DFT results

Task: estimate the rVV10 result for Tl3TeCl (space group C2/m, monoclinic).
Answer: frequency of the lowest Γ-point optical mode (negative values denote imaginary frequencies) 14.59 cm-1

Q: What does DFT (r2SCAN) give for gallium niobate (GaNbO4) (space group Cmcm, orthorhombic) (at the lattice parameters of LuNbO4) (remark: without LO-TO splitting)?
A: The highest optical phonon frequency at Γ is 886 cm-1.

Q: What does DFT (r2SCAN) give for Mg2SiSe4 (space group I-42m, tetragonal)?
A: The static dielectric constant κ is 7.1.

Task: estimate the PET-OMat-S (machine-learned potential) result for CaZrB4 (space group P6/mmm, hexagonal).
Answer: frequency of the lowest Γ-point optical mode (negative values denote imaginary frequencies) 183.3 cm-1

Task: estimate the DFT (r2SCAN) result for Eu2HfZrP4 (space group P2/m, monoclinic) (remark: not the ground state; without LO-TO splitting).
Answer: highest optical phonon frequency at Γ 329 cm-1

Task: estimate the AM05 result for BaNi2Sn2O7 (space group I4/mmm) (remark: not the ground state).
Answer: total magnetic moment per atom 0.31 μB per atom

Task: estimate the SevenNet-0 (machine-learned potential) result for Hf2InC MAX phase (space group P63/mmc).
Answer: frequency of the lowest Γ-point optical mode (negative values denote imaginary frequencies) 32.20 cm-1

Q: What does HISS give for Al4NPAs2 (space group Amm2, orthorhombic) (at the lattice parameters of Ga4NPAs2)?
A: The calculated minimum vertical band gap is 0.417 eV.

Q: What does TM give for HfMoGa (space group P4/nmm)?
A: The V/N is 17.2 A^3/atom.

Task: estimate the hybrid DFT (HSE06) result for B5N3P2 (space group Cm, monoclinic).
Answer: formation enthalpy -0.52 eV/atom

Q: What does optB88-vdW give for CrSn2 (space group I4/mmm, tetragonal)?
A: The density of states within about 0.2 eV of the Fermi energy is 0.436 states/eV per atom, the mean Fermi speed is 1.779 10⁵ m/s, the Hill-averaged shear modulus GH is 55.36 GPa, the isotropic Young's modulus in the Voigt–Reuss–Hill (VRH) scheme is 139.7 GPa, the elastic stiffness c11 is 162.6 GPa and the elastic stiffness c12 is 70.54 GPa.

Q: What does HSE12 give for LaCoNiP2 (space group I-4m2, tetragonal) (+2% equibiaxial strain in (001)) (remark: doubtful: it relaxed to a cell whose proportions differ from the given one's by over 8%)?
A: The density of states within about 0.2 eV of the Fermi energy is 0.188 states/eV per atom, the near-EF spin polarization is -33.31 %, the highest spin magnetic moment among all atomic sites is 1.827 μ_B, the total energy per atom referenced to zero strain is -4.264 meV per atom and the direction-averaged in-plane stress σip (positive for tension) is -2.467 GPa.

Q: What does DFT (PBEsol) give for MgPtO3 (space group R3c)?
A: The orientationally averaged electronic relative permittivity εr,∞ is 9.273 and the zero-frequency electronic refractive index (directional average) is 3.045.

Task: estimate the hybrid DFT (HSE06) result for CsC8 (space group P6/mmm) (remark: doubtful: it includes the strain energy of another functional's geometry).
Answer: formation enthalpy -0.10 eV/atom
Measurements on CsC8 (phase not stated) find a formation enthalpy of -20.2 kcal/mol, or -0.0973 eV/atom (298 K).

Q: What does DFT (r2SCAN) give for Li3InAl2S6 (space group I-4, tetragonal)?
A: The calculated minimum vertical band gap is 3.651 eV.

Task: estimate the DFT (LDA) result for CdMgPt2Al (space group I-4m2, tetragonal).
Answer: density of states within about 0.2 eV of the Fermi energy 0.226 states/eV per atom